Calculated properties

According to SevenNet-l3i5 (machine-learned potential), Cs4NaLiB2P4 (Cm) has an enthalpy of formation of -0.4 eV atom⁻¹.

At the HSE06 level, Hg3Be5S7Se (P3m1, no. 156) shows an effective mass of electrons of 0.32 m_e.

At the r2SCAN level, Ti3Co3Al2 intermetallic (R32, no. 155) shows an enthalpy of formation of -0.3 eV atom⁻¹.

At the LDA level, Mg3VRh4 (R-3m) (remark: doubtful: it includes the strain energy of another functional's geometry) shows an enthalpy of formation of -0.5 eV atom⁻¹.

At the r²SCAN+D3(BJ) level, Ga3Se2S (P3m1) shows an average volume per atom of 23 Å^3/atom.

At the HSE06 level, zirconium digermanide (P6_222, no. 180) shows an enthalpy of formation of -0.6 eV atom⁻¹.

At the r2SCAN level, Al2InGa5As7Sb (Pm, no. 6) (+1% strain along the [001] axis, no transverse cell relaxation) shows a mean distance to the closest neighbouring atom of 2.489 Å, a shortest Ga nearest-neighbour distance of 2.450 Å and a first-shell Ga bond distance (max.) of 2.525 Å.

According to PBEsol, WTaSiGe3 (C2, no. 5) has an enthalpy of formation of -0.1 eV atom⁻¹.

At the r2SCAN level, Hf3FeIr2 intermetallic (P4/mmm, no. 123) ((001) plane strained biaxially by +1.2%) (remark: doubtful) shows a DOS within ~0.2 eV of EF of 0.591 states/eV per atom.

According to SevenNet-0 (machine-learned potential), IrCo3Ni3 intermetallic (R3m, no. 160) has an average volume per atom of 12 Å^3/atom.

At the HSE06 level, MgInSnSb (P4mm) (-1.5% uniaxial strain along [001]) shows a calculated bandgap energy of 0.0 eV.

At the MS0 level, Pt2In intermetallic (P6_3/mmc, no. 194) ((0001) plane strained biaxially by +1%) shows a calculated bandgap energy of 0.0 eV.

At the PET-MAD-S 1.6 (machine-learned potential) level, B6As (R-3m) shows an average volume per atom of 9 Å^3/atom.

At the AM05 level, Mn2Fe3Co5 intermetallic (P4/mmm, no. 123) shows a DOS within ~0.2 eV of EF of 1.411 states/eV per atom, a degree of spin polarisation around EF of 16.73 % and a maximum local spin moment of 2.138 μB.

When Kr (solid, Fm-3m) is measured, the band gap is 11.6 eV (single crystal). At the DSH level, krypton (Fm-3m, no. 225) shows a calculated min. direct gap of 12.43 eV.

According to HSE06+D3(BJ), C6H3F3 (C2/c, no. 15) (at p = 4.5 GPa) (remark: doubtful) has a hole effective mass mh* harmonically averaged over directions of 3.599 m_e.